At the RPBE level, diffusion of ruthenium along the Σ5 (310)[001] symmetrical tilt grain boundary in body-centered cubic molybdenum (remark: the same calculation in r2SCAN missed its lab check) shows a total activation energy for diffusion along [001] of 2.23 eV, a total activation energy for diffusion along [1-30] of 2.23 eV, an activation energy difference relative to bulk diffusion, along the easiest direction of -1.26 eV and a minimum Qgb plus segregation energy, relative to lattice diffusion of -1.91 eV. According to r2SCAN meta-GGA, Re diffusing along the (11-22)[1-100] STGB of hcp Ru (remark: this method missed its lab check) has a total activation energy for diffusion along [1-100] of 4.48 eV, a total activation energy for diffusion along [11-2-3] of 3.56 eV, an activation energy difference relative to bulk diffusion, along the easiest direction of -1.74 eV and a minimum Qgb plus segregation energy, relative to lattice diffusion of -1.78 eV. At the RPBE level, N diffusion along the coherent interface of Ir(111) with Ru(0001) (CSL-type match of 1:1 surface cells, in-plane rotation 0°, Ru strain 0.5% and 0.5%) (remark: the same calculation in r2SCAN missed its lab check; an idealized interface) shows a total activation energy for diffusion along [-101] of 1.52 eV, a total activation energy for diffusion along [1-21] of 1.52 eV, an activation energy difference relative to bulk diffusion, along the easiest direction of -0.49 eV and a minimum Qgb plus segregation energy, relative to lattice diffusion of -1.20 eV. According to r2SCAN meta-GGA, self-diffusion in pure bulk tungsten (remark: this method missed its lab check) has an overall diffusion activation energy (migration plus any defect formation) of 5.48 eV. At the r2SCAN meta-GGA level, B diffusion along the Σ5 (001) twist grain boundary in fcc Ir (remark: this method missed its lab check) shows a total activation energy for diffusion along [-130] of 1.81 eV. At the r2SCAN meta-GGA level, N diffusion along the coincidence-site-lattice interface between Mo(110) and β-Si3N4(0001) (15:2 lattice match, 19.5° rotation, strains of 3.6% and 1.5% in Si3N4) (remark: this method missed its lab check; an idealized interface) shows a total activation energy for diffusion along [-111] of 2.66 eV, a total activation energy for diffusion along [1-12] of 2.33 eV, an activation energy difference relative to bulk diffusion, along the easiest direction of 1.54 eV and a minimum Qgb plus segregation energy, relative to lattice diffusion of -0.49 eV. According to DFT (PBEsol), Zn diffusion along the coincidence interface of Ru(0001) with O-terminated α-quartz SiO2(0001) (13:4 lattice match, 13.9° rotation, strains of -0.9% and -0.9% in SiO2) (remark: the same calculation in r2SCAN missed its lab check; an idealized interface; metastable, as the host can rebuild around the defect) has a total activation energy for diffusion along [2-1-10] of 1.20 eV, a total activation energy for diffusion along [01-10] of 1.20 eV, an activation energy difference relative to bulk diffusion, along the easiest direction of -3.79 eV and a minimum Qgb plus segregation energy, relative to lattice diffusion of -5.01 eV. At the DFT (PBEsol) level, in-plane Sn diffusion at the Cu(111)/TiN(111) coincidence interface (N-terminated TiN) (4:3 lattice match, 30° rotation, strains of -2.4% and -2.4% in TiN) (remark: the same calculation in r2SCAN missed its lab check; an idealized interface) shows a total activation energy for diffusion along [-101] of 1.25 eV, a total activation energy for diffusion along [1-21] of 1.25 eV, an activation energy difference relative to bulk diffusion, along the easiest direction of -0.53 eV and a minimum Qgb plus segregation energy, relative to lattice diffusion of -0.51 eV. According to r2SCAN meta-GGA, Ti diffusion along the coincidence interface of Ru(0001) with Ta-terminated WC-type TaN(0001) (16:13 lattice match, 13.9° rotation, strains of 2.2% and 2.2% in TaN) (remark: this method missed its lab check; an idealized interface) has a total activation energy for diffusion along [2-1-10] of 3.69 eV, a total activation energy for diffusion along [01-10] of 3.69 eV, an activation energy difference relative to bulk diffusion, along the easiest direction of -1.37 eV and a minimum Qgb plus segregation energy, relative to lattice diffusion of -1.58 eV. According to RPBE, Mg diffusion along the Cu(111)/N-terminated WC-type TaN(0001) coincidence interface (4:3 lattice match, 30° rotation, strains of -0.6% and -0.6% in TaN) (remark: the same calculation in r2SCAN missed its lab check; an idealized interface) has a total activation energy for diffusion along [-101] of 0.88 eV, a total activation energy for diffusion along [1-21] of 0.88 eV, an activation energy difference relative to bulk diffusion, along the easiest direction of -0.66 eV and a minimum Qgb plus segregation energy, relative to lattice diffusion of -1.77 eV. At the RPBE level, Pb diffusion along the coincidence interface of Rh(111) with Al-terminated α-Al2O3(0001) (matched at 3:1 surface cells, rotated by 30°, Al2O3 strained by -2.2% and -2.2%) (remark: the same calculation in r2SCAN missed its lab check; an idealized interface; the cell's two interfaces act on each other across the thin layer) shows a total activation energy for diffusion along [-101] of 2.12 eV, a total activation energy for diffusion along [1-21] of 2.12 eV, an activation energy difference relative to bulk diffusion, along the easiest direction of -0.88 eV and a minimum Qgb plus segregation energy, relative to lattice diffusion of -2.11 eV. According to RPBE, Mg diffusion along the coincidence interface between Cu (111) and Ru (0001) (CSL-type match of 13:12 surface cells, in-plane rotation 16.1°, Ru strain -2.7% and -2.7%) (remark: the same calculation in r2SCAN missed its lab check; an idealized interface) has a total activation energy for diffusion along [-101] of 1.35 eV, a total activation energy for diffusion along [1-21] of 1.35 eV, an activation energy difference relative to bulk diffusion, along the easiest direction of -0.20 eV and a minimum Qgb plus segregation energy, relative to lattice diffusion of -0.43 eV.